Formula, Space group, Case, Theory, Remark, Result, measured
Si5CGe4, No. 160, [0001] axis strained uniaxially by -1%, MS2, -, density of electronic states g(E) within roughly 0.2 eV on either side of the Fermi level 0.039 states/eV per atom, -
HfV4C2N3, No. 160, at p = 8 GPa, PBEsol, -, density of electronic states g(E) within roughly 0.2 eV on either side of the Fermi level 0.590 states/eV per atom, -
CsCl-type TiRu, -, +3% axial strain along [001] at fixed cross-section, LDA, -, "density of electronic states g(E) within roughly 0.2 eV on either side of the Fermi level 0.274 states/eV per atom; ⟨v_F⟩ 6.486 10⁵ m/s; strain energy 16.18 meV per atom; σ (uniaxial, tension positive) 12.19 GPa", -
LaLuH6, R-3m, -, LDA, doubtful, density of electronic states g(E) within roughly 0.2 eV on either side of the Fermi level 0.049 states/eV per atom, -
NiAs-type CrTe, -, -, PBE, not the ground state, density of electronic states g(E) within roughly 0.2 eV on either side of the Fermi level 1.233 states/eV per atom; largest on-site spin moment 3.348 Bohr magnetons, "ordered moment 2.45 μB (NiAs type, for Cr)"
Ti2V2Si3Ge, No. 6, -, PBE+SOC, -, density of electronic states g(E) within roughly 0.2 eV on either side of the Fermi level 0.717 states/eV per atom, -
manganese indium gallium carbide Mn6InGaC2, No. 123, biaxially strained by -3% in the (001) plane, TPSS, -, density of electronic states g(E) within roughly 0.2 eV on either side of the Fermi level 0.594 states/eV per atom; spin polarization near E_F -53.11 %; largest on-site spin moment 2.716 Bohr magnetons, -
nickel thallium sulfide Ni3Tl2S2, No. 166, biaxially strained by +1.5% in the (10-10) plane, PBEsol, -, density of electronic states g(E) within roughly 0.2 eV on either side of the Fermi level 0.642 states/eV per atom; strain energy 2.205 meV per atom; mean biaxial stress (tension positive) 1.433 GPa, -